DFT results

Ti3W3C5 (Cm), +0.8% biaxial strain in the (001) plane
functional: PBEsol
electronic density of states near the Fermi level (within about 0.4 eV): 0.363 states/eV per atom
total energy per atom referenced to zero strain: 2.243 meV/atom
direction-averaged in-plane stress σ_ip (positive for tension): 4.090 GPa

WC-type VN (P-6m2)
functional: WC
⟨v_F⟩: 2.438 10⁵ m/s